First-principles data

AgMnO₂ [C2/m] ((100)-plane biaxial strain: -2%) was studied in mBEEF (remark: not the ground state), where its largest spin moment on one atom equals 3.721 μB.
Within DFT (PBEsol), Sr₂CaZr₃N₆ [C2/m] (remark: doubtful: the gap is so narrow that the bands may be inverted) is found to have a hole mass (harmonic mean over directions) of 0.404 m_e.
Within rev-vdW-DF2, gamma′-GaSe [R3̄m] ((0001)-plane biaxial strain: -3%) is found to have an energy relative to the unstrained cell of 16.93 meV/atom and a mean in-plane stress, positive in tension of -3.572 GPa.
Ca₂H₂O₂ClBr [P3m1] was studied in r2SCAN+SOC, where its volume equals 16.6 Å³/atom.
YCd₂PO₆ [R3̄] was studied in DFT (r2SCAN), where its hole mass (harmonic mean over directions) equals 3.267 m_e.
La₄C₄SO₃ [Cm] was studied in DFT (PBEsol), where its static dielectric constant equals 17.3.
ordered CdS₀.₆Se₀.₂Te₀.₂ [Imm2] was studied in hybrid DFT (HSE06), where its bulk modulus equals 53 GPa.
Pd2Si3 [P63/mmc] (-1.2% uniaxial strain along [0001]) was studied in r2SCAN+rVV10, where its density of states within about 0.2 eV of the Fermi level equals 0.252 states/eV per atom, its energy relative to the unstrained cell equals 1.342 meV/atom and its uniaxial stress, positive in tension equals -2.414 GPa.
Within DFT (r2SCAN), MoCuAl [Fmmm] is found to have a density of 7.302 g/cm³, a mean distance to the nearest neighbour of 2.469 Å, a lattice constant a of 4.788 Å, a lattice constant b of 7.744 Å, a lattice constant c of 9.149 Å and a mean distance from the Mo site to its 13 nearest neighbours of 2.817 Å.
full-Heusler Co₂FeAl (under uniaxial strain of -3.6% in the [001] direction, other dimensions fixed) was studied in DFT (r2SCAN), where its lowest optical phonon at the zone centre (negative if imaginary) equals 269.6 cm⁻¹.
Within hybrid DFT (HSE06), SrMg₂InAl [I4mm] is found to have a density of states within about 0.2 eV of the Fermi level of 0.489 states/eV per atom.
Sr₂HfTe₄ [Pbam] was studied in AM05 (remark: doubtful: it includes the strain energy of another functional's geometry), where its formation energy equals -1.22 eV/atom.
Within PET-OMAD-S (machine-learned potential), Mo₂Ru₂CoIrSi₆ [Fmm2] is found to have a lowest optical phonon at the zone centre (negative if imaginary) of 124.6 cm⁻¹.
Na₃WO₃F₃ [R3] was studied in PET-OMat-S+D3(BJ) (machine-learned potential), where its bulk modulus equals 51 GPa.
ordered Sc₀.₅Al₀.₅N [Pmmn] (+3% [100] uniaxial strain) was studied in SevenNet-l3i5 (machine-learned potential), where its volume equals 10.2 Å³/atom.
Within PET-MAD-S 1.6+D3(BJ) (machine-learned potential), K₂SnPbF₆ [Pm] is found to have an elastic Debye temperature of 172.2 K.